First-principles data

Crystal, Space group, System, Functional, Remark, Mean electron mass [m_e], expt.
B6P3AsSb2, Pm, -, GGA-PBEsol, doubtful, 0.30, -
barium strontium zirconium oxide (BaSrZr2O6), Cmcm, under biaxial strain of +1.6% in the (001) plane, GGA-PBE, -, 0.62, -
SiPI, Ima2, -, PBE+D3(BJ), doubtful: the gap is so narrow that the bands may be inverted, 0.33, -
Pb2ZrSnO6, Pmm2, +0.5% biaxial strain in the (001) plane, GGA-PBE, -, 0.46, -
CsNaClI, R3m, -, GGA-PBE, -, 0.37, -
potassium bismuth hafnium oxide (KBiHf2O6), Pmm2, uniaxially strained by -1.5% along [100], GGA-PBE, -, 1.25, -
SnSi3O8, C2, -, GGA-PBE, -, 0.83, -
magnesium zinc oxide (Mg2ZnO3), Immm, under biaxial strain of +1.5% in the (001) plane, GGA-PBEsol, -, 0.29, -
cubic SrHfO3, Pm-3m, at 9 GPa, DFT-LDA, -, 0.45, -
GeSi2O6, C222, uniaxially strained by +0.5% along [010], GGA-PBEsol, -, 0.54, -
Cd5S2Se2Te, I-4m2, -, GGA-PBEsol, -, 0.06, -
Sn3S4Se2, -, "2D sheet, +0.75% in-plane uniaxial strain perpendicular to the shortest lattice vector", PBE+D3, -, 0.35, -
Se, P3_121, uniaxially strained by +1% along [11-20], r2SCAN+D3(BJ), doubtful: it relaxed to a cell whose proportions differ from the given one's by over 8%, 0.22, -
niobium tin oxide (Nb2SnO6), P-3m1, at 6 gigapascals, GGA-PBEsol, doubtful, 1.50, -
ordered Na0.75Li0.25S, P-3m1, "under biaxial strain of +2.4% in the (0001) plane, other dimensions fixed", DFT-LDA, -, 0.83, -
indium chloride (InCl3), -, "2D sheet, in the InBr3 lattice", r²SCAN, -, 0.81, -
ordered Sn0.5Si0.5O2, P6_3, -, GGA-PBEsol, -, 0.58, -
PbSiO3, Pm-3m, -, GGA-PBE, -, 0.28, -
lead tin titanium oxide (PbSnTi2O6), P4/mmm, in the PbSnZr2O6 lattice, GGA-PBEsol, doubtful, 0.74, -
thallium gallium fluoride (TlGaF4), I-4m2, -, revPBE, -, 0.67, -
Zn6SSe3Te2, P3m1, -, GGA-PBEsol, -, 0.10, -
MgZnGe2O6, R3, -, GGA-PBEsol, -, 0.26, -
CdZn2S2Se, P3m1, -, PBE+D3(BJ), -, 0.13, -
Ag6S2HCl, C2, -, GGA-PBEsol, -, 0.31, -
La4Y2O9, R3, "+1% biaxial strain in the (0001) plane, other dimensions held", GGA-PBEsol, -, 1.09, -
copper indium scandium oxide (Cu2InScO4), P-3m1, -, GGA-PBE, -, 0.49, -
rorisite (CaFCl), P4/nmm, -, DFT-LDA, -, 0.68, -
orthorhombic tridymite (SiO2), C2221, -, RPBE, -, 6.79, "SiO2 (amorphous): electron mass 0.5 m_e (film, tunnelling effective mass, thermally grown thin oxide, Fowler-Nordheim tunnelling)"
M'-LuTaO4, -, under biaxial strain of +1% in the (001) plane, GGA-PBE, -, 1.97, -
barium zirconium tin oxide (Ba2ZrSnO6), P4/mmm, uniaxially strained by +0.5% along [100], GGA-PBEsol, -, 0.31, -
ZrSi5N8, R-3m, -, GGA-PBE, -, 0.48, -
BaSrHfTiO6, Cm, +1% uniaxial strain along [001], GGA-PBE, -, 0.74, -